First-principles data

| Formula | Space group | Case | Method | Remark | Result |
|---|---|---|---|---|---|
| α-cristobalite SiO2(101) surface with 4.9 single silanol groups per nm² | - | Ni atom (in HNiS; bonded to S, and to 2 O of the surface) of the adsorbed product of the step O-Ni(C5H5)* + H2S → O-Ni(SH)* + CpH (earlier: NiCp2 binds at O-H and loses Cp as CpH), surface coverage 0.61 nm⁻² | PBEsol ΔSCF on r2SCAN+rVV10 geometries | its lab check passed, but had no case like this; its calibration, in a metal, may not carry over; the product may have lower forms; less sure, as electrons probably drifted into a level that the hole pulls down; about the mean of a spin-split line; functionals disagree widely; less sure for a transition metal in a compound | Ni 2p3/2 BE (vs. E_vac of the adsorbate-free surface, one-point calibration to experiment) 860.38 eV |
| HBr-dosed clean amorphous HfO2, 5.0 HBr/nm² | - | recoil ejection of H2O from the surface, single 4.162 eV recoil event, entire H2O fragment knocked perpendicularly away from the surface, initially held by 1 O–Hf bond with its O atom 3.60 Å lower than the highest atom, lateral cell area 1.19 nm², 0 K | r2SCAN molecular dynamics | may be off, as the trajectory didn't conserve energy well; a learned potential made the glass | local moment μ(H2O) (within atomic spheres, t = 8.03 fs) 0.00 μ_B; local moment μ(H2O) (within atomic spheres, t = 17.26 fs) 0.00 μ_B; local moment μ(H2O) (within atomic spheres, t = 28.34 fs) 0.00 μ_B; local moment μ(H2O) (within atomic spheres, t = 46.98 fs) 0.00 μ_B; local moment μ(H2O) (within atomic spheres, t = 93.32 fs) 0.00 μ_B; local moment μ(H2O) (within atomic spheres, t = 120.32 fs) 0.00 μ_B |
| HF2⁻ attack on cluster-modeled low-k organosilicate (Si(CH3)(OH)2-OSiH3) in water with Si-O bond rupture | - | 2 added explicit waters, c(etchant) = 1 mol/L, along the associative path | ωB97M-V/SMD//B3LYP-D4 | this method missed its lab check | maximum Gibbs energy rise from the reactants or any minimum to a later transition state at 25 °C 54.7 kJ mol⁻¹; log10 of the Eyring rate constant per bond (s⁻¹) at 25 °C and 1 M etchant 3.2; decimal logarithm of the second-order Eyring rate coefficient per bond in dm³ mol⁻¹ s⁻¹ at 25 °C and infinite dilution 3.2 |
| gaseous BCl3(NCMe) | - | name: (acetonitrile)trichloroboron | binary-encounter-Bethe (BEB) theory on G0W0 levels//ωB97X-D3(BJ) | not checked against measurements | electron-impact TICS at 100 eV 18.3 Å²; electron-impact TICS at 200 eV 14.2 Å²; electron-impact TICS at 500 eV 8.19 Å²; electron-impact TICS at 1000 eV 4.92 Å² |
| clean (110) surface of NiAl | - | C atom (in a molecule with no bond to the surface; bonded to 3 H and N; C-N 1.44 Å; one of 8 alike) of intact adsorbed Ta(NMe2)5, surface coverage 1.08 nm⁻² | PBEsol ΔSCF on r2SCAN+rVV10 geometries | not checked against measurements | C 1s BE shift (adsorbate-free surface WF added, ref. C bonded to 3 H and N in PDMAT gas) -1.10 eV |
| gas-phase insertion reaction of SiF2 with RuF5 giving Ru(SiF3)F4 | - | - | r2SCAN-D4//ωB97X-D3(BJ) | the same calculation in ωB97M-V missed its lab check on transition metals' reaction enthalpies; a species has a lower, rearranged form | molar reaction enthalpy ΔrH at T = 298 K -405.6 kJ mol⁻¹ |
| cubic BAs | F-43m | titanium incorporated on the boron sublattice, total magnetic moment 0 μB for q = +1 and 1 μB for q = 0, metastable configuration at q = +1 | r²SCAN | this method missed its lab check | (0/+) thermodynamic transition level above the valence band edge 0.22 eV; (0/+) thermodynamic transition level below the conduction band edge 1.15 eV |
| bare Rh(111) | - | reaction SiMe3* → SiMe2* + Me* (further dissociation; following SiMe3(NMe2) → SiMe3* + NMe2*; the grafted Si is bonded to one Rh of the surface), 0.99 nm² cell | transition-state theory on r2SCAN+rVV10 | not checked against measurements; r2SCAN+rVV10's magnetism here may be an artefact | log10 of k in 1/s for the activated step at a temperature of 100 °C 11.1; log10 of k in 1/s for the activated step at a temperature of 200 °C 11.3; log10 of k in 1/s for the activated step at a temperature of 300 °C 11.5; log10 of k in 1/s for the activated step at a temperature of 400 °C 11.6 |
| a single Ta adatom on Ir(110) | - | - | transition-state theory on RPBE with PBEsol's prefactor | the same calculation in r2SCAN+rVV10 missed its lab check on barriers | hop frequency per pathway in the second easiest direction at 25 °C 4.9e-21 s⁻¹; hop frequency per pathway in the second easiest direction at 100 °C 1.7e-14 s⁻¹; hop frequency per pathway in the second easiest direction at 250 °C 4.6e-07 s⁻¹; hop frequency per pathway in the second easiest direction at 400 °C 0.0061 s⁻¹ |
| amorphous In-Ga-Zn-O (In:Ga:Zn = 4:2:3) | - | O atom (neighbours In at 2.07 Å (which has 5 O), In at 2.10 Å (6 O), In at 2.17 Å (6 O)), melt-quench model no. 5, without defects, 1 eV smearing, energy calibration from the experimental ZnO peak position | r2SCAN with a full core hole | not checked against measurements; a learned potential made the glass | σ_peak (O K-edge absorption, 1st of 2 peaks) 0.98 Mb; oxygen K-edge photoabsorption cross section at peak 2 of 2 0.85 Mb |
| ZnSe (F-43m) at 6.25% In occupancy of the Zn site (1.4×10²¹ In atoms per cm³) | - | neutral dopants in a periodic supercell, undoped r2SCAN lattice parameters, without SOC | TASK on r2SCAN geometries | not checked against measurements; its carriers are neither clearly free nor bound | calculated average energy of the spin-majority In s gap state, referenced to the valence-band maximum 2.46 eV; calculated lower edge of the majority-spin In s in-gap level relative to the valence band maximum 2.23 eV; calculated maximum energy of the majority-spin In s-derived gap states above the VBM 2.52 eV; occupancy of the majority-spin in-gap In s level 100 %; fraction of the majority-spin In s in-gap state localized on In 33 % |
| Pb2ZrTiO6 | R3m | rhenium incorporated on the zirconium sublattice | r²SCAN | the spin is unsure | number of unpaired electrons in the -3 charge state 0.0; local magnetic moment on the Re atom in charge state +2, within its PAW sphere 0.73 μ_B; local magnetic moment on the Re atom in charge state +1, within its PAW sphere 1.50 μ_B; local magnetic moment on the Re atom in charge state 0, within its PAW sphere 2.29 μ_B; local magnetic moment on the Re atom in charge state -1, within its PAW sphere 1.86 μ_B; local magnetic moment on the Re atom in charge state -2, within its PAW sphere 1.34 μ_B |